compound, symmetry, case, method, remark, change in rigid work of separation per Ga atom relative to the pure crystal [eV], rigid-block cohesive strength estimated at the separation of maximum traction in r2SCAN [GPa], "relative shift of the maximum traction from the pure-crystal value, estimated at the opening of maximum traction in r2SCAN [%]"
Cu, Fm-3m, "cleavage through a sheet of Ga on Cu sites in the (100) plane, 3.92 Ga per nm² or 1 per 4 primitive cells of the plane, neutral cell, cut between atomic planes 1.79 Å apart", RPBE on rescaled r2SCAN geometries, not checked against measurements, -0.32, 16.9, -7.1